First-principles data

Compound & Symmetry & Case & Theory & Remark & Result & measured \\
\hline
ZB AlN containing silicon dopants on 12.5% of cation sites and compensating cation vacancies at a site fraction of 4.17% & - & σ = 0, single SQS configuration, Al40Si6N48 & r²SCAN+rVV10 & not checked against measurements & a lattice parameter 4.341 Å & - \\
polar orthorhombic (Pca21) HfO2 with Tb on 12.5% of the cation sites and compensating vacancies on 3.12% of the O sites & - & stress-free, one quasi-random Hf28Tb4O62 cell & LDA & not checked against measurements & a lattice parameter 5.194 Å; unit-cell dimension along the b axis 5.021 Å; lattice constant c 5.067 Å & - \\
polar orthorhombic (Pca21) Hf0.5Zr0.5O2 with Ca on 6.25% of the cation sites and compensating vacancies on 3.12% of the O sites & - & film orientation (111), 0% biaxial strain, Hf15Zr15Ca2O62 simulation cell, one quasi-random structure & r²SCAN+rVV10 & not checked against measurements & a lattice parameter 5.252 Å; unit-cell dimension along the b axis 5.048 Å; lattice constant c 5.107 Å & - \\
θ-copper dialuminide & - & - & PBEsol & - & unit-cell parameter a 6.0002 Å; lattice parameter c 4.817 Å & a = 6.066, c = 4.874 Å (θ (tetragonal)) \\
wurtzite GaN doped with 41.7% Sc on the cation sites & - & σ = 0, single SQS configuration, Ga28Sc20N48 & PBEsol & - & a lattice parameter 3.331 Å; lattice constant c 5.180 Å & - \\
B2 IrAl & Pm-3m & - & RPBE & - & unit-cell parameter a 3.031 Å & a = 2.988 Å (B2, Ir-rich, nominal 49 at.% Al, ingot alloy, XRD) \\
(11-20)-oriented 180° domain wall in Ga0.567Sc0.433N with the wurtzite structure & - & armchair polarity-inversion boundary, single sample of random alloy occupancy over 240 sites & r²SCAN+rVV10 & - & a-axis lattice parameter (single domain) 3.346 Å; cell length c (monodomain) 5.152 Å & - \\
rutile TiO2 & - & (001) thin film at an equibiaxial strain of 0%, P42/mnm phase, axes of the rutile prototype with a ≤ b & r²SCAN+rVV10 & not checked against measurements & unit cell parameter a 4.584 Å; length of lattice vector b 4.584 Å; lattice parameter c 2.951 Å; cell volume divided by the number of formula units 31.00 Å3 & - \\
NiAs-type nickel antimonide & - & - & PBEsol & - & unit-cell parameter a 3.9173 Å; lattice parameter c 5.0678 Å & a = 3.91, c = 5.13 Å (NiAs type) \\
polar orthorhombic (Pca21) ZrO2 with Mg on 6.25% of the cation sites and compensating vacancies on 3.12% of the O sites & - & film orientation (111), 0% biaxial strain, Zr30Mg2O62 simulation cell, one quasi-random structure & r2SCAN & not checked against measurements & a lattice parameter 5.250 Å; unit-cell dimension along the b axis 5.057 Å; lattice constant c 5.115 Å & - \\
polar orthorhombic ZrO2 with Ti substituting for 6.25% of the cations & - & film orientation (111), 0% biaxial strain, Zr30Ti2O64 simulation cell, one quasi-random structure & PBEsol & not checked against measurements & a lattice parameter 5.251 Å; unit-cell dimension along the b axis 5.027 Å; lattice constant c 5.052 Å & - \\
wurtzite Al0.67Sc0.33N doped with 8.33% Ga on the cation sites & - & film orientation (0001), +1% biaxial strain, Al28Sc16Ga4N48 simulation cell, one quasi-random structure & LDA & not checked against measurements & a lattice parameter 3.280 Å; lattice constant c 4.873 Å & - \\